Computed values

[ωB97M-V/SMD//B3LYP-D4] In–P bond cleavage in In(OH)2(H2O)-PH2 (a cluster model of InP) by HBr in aqueous solution, extra explicit H2O: 3, etchant: 1 mol/L, preassociated, pathway: metal binds incoming ligand first (remark: this method missed its lab check; includes the metal's uptake of water; the metal may hold too few waters): ΔE_elec(separated reactants → IM1, bond unbroken, new metal-bound group other than H2O) = -137.1 kJ mol⁻¹, second-step (3 H transfers) transition-state electronic energy relative to the reactants at infinite separation = -37.1 kJ mol⁻¹, Eel(INT2) − Eel(separated reactants) with the bond intact and a new non-H2O ligand on the metal = -93.3 kJ mol⁻¹, ΔE(TS3, In–P cleavage) relative to isolated reactants = -94.5 kJ mol⁻¹